additional gallium atom in the amorphous MoN matrix, relaxation started from the biggest holes in the network, averaged over sites by PBEsol on r2SCAN geometries (remark: not checked against measurements; a learned potential made the glass) => solution energy referenced to bulk Ga 0.16 eV
MoSi2 (moly disilicide) in I4/mmm, interstitial B (B_i), most favorable position, B surrounded by 4 Si and 4 Mo atoms, supplied by B2H6 decomposition with H2 evolution by r2SCAN+rVV10 on rescaled r2SCAN geometries (remark: not checked against measurements) => E_sol (no ZPE) 2.11 eV, energy of dissolution (r2SCAN ZPVE included) 1.79 eV
V2N (divanadium nitride) in P-31m, interstitial Au (Au_i) by r2SCAN (remark: not checked against measurements) => solution energy of Au relative to bulk Au 6.11 eV
additional zinc atom in the amorphous GeO2 matrix, q = 0, average of the lowest-energy sites of the cells by PBEsol on r2SCAN geometries (remark: not checked against measurements; a learned potential made the glass) => solution energy referenced to bulk Zn -0.31 eV, E_sol (ref. free Zn atom) -1.89 eV
RhSi in Pnma, Cr on Si's site, rich limits set by the pure elements or spontaneous vacancies, ignoring other compounds by RPBE on r2SCAN geometries (remark: not checked against measurements) => solution energy of Cr under Rh-rich conditions, relative to bulk Cr 1.18 eV, solution energy of Cr under Si-rich conditions, relative to bulk Cr 2.76 eV
TiC (titanium(IV) carbide) in Fm-3m, Pd at the C position (Pd_C), chemical potentials bounded by the elemental phases or spontaneous vacancy formation, competing compounds not considered by RPBE on r2SCAN geometries (remark: not checked against measurements) => solution energy of Pd under Ti-rich conditions, relative to bulk Pd 3.75 eV, solution energy of Pd under C-rich conditions, relative to bulk Pd 4.25 eV
RuO2 (ruthenia) in P42/mnm, interstitial He (He_i), preferred site, He with 6 O and 2 Ru as neighbors, referenced to gas-phase He by r2SCAN (remark: not checked against measurements; run without spin, though r2SCAN would give the crystal moments) => E_sol (no ZPE) 2.16 eV, zero-point-corrected energy of solution ΔE_sol 2.28 eV
ZrB2 (zirconium boride) in P6/mmm, Fe at the B position (Fe_B), chemical potentials bounded by the elemental phases or spontaneous vacancy formation, competing compounds not considered by RPBE on r2SCAN geometries (remark: not checked against measurements; may not be converged with the cell's size) => solution energy of Fe under Zr-rich conditions, relative to bulk Fe 2.45 eV, solution energy of Fe under B-rich conditions, relative to bulk Fe 3.95 eV
NiSi2 in Fm-3m, C trapped at a vacancy of Si, C next to 4 Si, one Ni atom moved from its own site to a site of Si, including the vacancy's formation, C taken from diamond, removed Si referred to the pure element by r2SCAN (remark: not checked against measurements) => E_sol (no ZPE) 3.02 eV
Ti (titanium) in P63/mmc, substitutional Ca (Ca_Ti) by r2SCAN (remark: not checked against measurements) => solution energy of Ca relative to bulk Ca 2.13 eV
NbSi2 (niobium disilicide) in P6222, P at a vacancy trap on the Si sublattice, P coordinated by 5 Nb and 7 Si, vacancy formation energy included, P referenced to P2 gas and removed Si to elemental Si by PBEsol on rescaled r2SCAN geometries (remark: not checked against measurements) => E_sol (no ZPE) -1.27 eV, energy of dissolution (r2SCAN ZPVE included) -1.24 eV
Al1 Mo3 in Pm-3n, interstitial B (B_i), most favorable position, B surrounded by 5 Mo and 2 Al atoms, supplied by B2H6 decomposition with H2 evolution by r2SCAN (remark: not checked against measurements) => E_sol (no ZPE) 2.61 eV, zero-point-corrected energy of solution ΔE_sol 2.29 eV
Nb4N3 in I4/mmm, Mn on N's site, the lowest of the inequivalent sites, rich limits set by the pure elements or spontaneous vacancies, ignoring other compounds by r2SCAN (remark: not checked against measurements) => solution energy of Mn under Nb-rich conditions, relative to bulk Mn 4.07 eV, solution energy of Mn under N-rich conditions, relative to bulk Mn 6.24 eV
Al3 Ni2 in P-3m1, Si at the Al position (Si_Al), lowest-energy inequivalent site, rich limits bounded by the elemental phases or spontaneous vacancy formation, competing compounds not considered by optB86b-vdW on r2SCAN geometries (remark: not checked against measurements) => solution energy of Si under Ni-rich conditions, relative to bulk Si -0.91 eV, solution energy of Si under Al-rich conditions, relative to bulk Si 0.11 eV
additional iridium atom in the amorphous GeSe matrix, q = +2, E_F = E_g/2 above the VBM, average of the lowest-energy sites of all cells by HSE06 on r2SCAN geometries (remark: not checked against measurements; a learned potential made the glass; charge or spin leaves the guest in some cells) => E_sol (ref. free Ir atom) -6.83 eV
C1 N1 Ti2 in I41/amd, Be at the C position (Be_C), ordered alloy by RPBE on r2SCAN geometries (remark: not checked against measurements) => defect formation energy of dissolved Be, carbon chemical potential from diamond, Be from its bulk 3.00 eV